1. cubic MgAl2O4(110) deposited on cubic BP(110): r2SCAN+rVV10 work of separation 1.57 J/m², shortest distance across 1.45 Å, interface dipole -1.37 eV
2. half-Heusler YNiSb(100) deposited on tetragonal LaCuOS(001): r2SCAN+rVV10 work of separation 1.94 J/m², shortest distance across 2.21 Å, interface dipole -0.213 eV
3. NiAl(110) on top of β-gallia-structured Al2O3(100): r2SCAN+rVV10 (remark: this method failed a lab check: a work of adhesion's change between two substrates) work of separation 0.510 J/m², work of adhesion (at most twice the metal's surface energy) 0.507 J/m², contact angle 138 degrees
4. I4/mmm In(101) on P63/mmc Ti3Al(0001): r2SCAN+rVV10 work of separation 2.46 J/m², shortest distance across 2.65 Å, contact potential -0.398 eV
5. monoclinic CuAl(001) deposited on fcc Au(111), fit 4: r2SCAN+rVV10 work of separation 2.77 J/m², shortest distance across 2.54 Å, contact potential -0.827 eV
6. Ag(111) on top of TaN-terminated Ta2N(10−11): r2SCAN+rVV10 work of separation 1.93 J/m², work of adhesion (at most twice the metal's surface energy) 1.93 J/m², contact angle 55.9 degrees, spacing 2.18 Å
7. Fd-3m ScNi2(110) on Fm-3m AgCl(110): r2SCAN+rVV10 (remark: this method failed a lab check: work of separation) work of separation 2.29 J/m²
8. Pt(001) on ZrO2(001) (baddeleyite structure): r2SCAN+rVV10 (remark: this method failed a lab check: a work of adhesion's change between two substrates) work of separation 1.50 J/m², work of adhesion (at most twice the metal's surface energy) 1.50 J/m², contact angle 114 degrees
9. hexagonal Nb2GaC(0001) deposited on hexagonal Zn(0001): r2SCAN+rVV10 work of separation 3.46 J/m², shortest distance across 2.64 Å, contact potential 0.671 eV
10. rhombohedral BaSnF6(10-10) deposited on tetragonal SrWO4(001): r2SCAN+rVV10 work of separation 0.625 J/m², shortest distance across 2.47 Å, interface dipole 0.175 eV
11. hexagonal PbI2(0001) [4H polytype] deposited on cubic CdTe(111)B: r2SCAN+rVV10 work of separation 0.267 J/m², shortest distance across 3.41 Å, interface dipole -0.461 eV
12. orthorhombic CrB(010) deposited on monoclinic ZrTe3(001): r2SCAN+rVV10 work of separation 1.87 J/m², shortest distance across 2.62 Å, contact potential -0.750 eV